First-principles data

Task: estimate the r²SCAN+D3(BJ) result for Br₃ClH₃I₂La₃ in #8.
Answer: mean bond length between the La site and its 3 nearest neighbours 2.381 Å